DFT results

one F atom replacing one O atom in a-InGaZnO<sub>4</sub> at a reduced density of 4.75 g/cm³, E<sub>F</sub> at the CBM, chemical potentials referenced to ½F<sub>2</sub> and ½O<sub>2</sub> / DD-PBE0 (remark: a learned potential made the glass; not checked against measurements) / formation energy spread (1σ) over sites at charge +1: 0.30 eV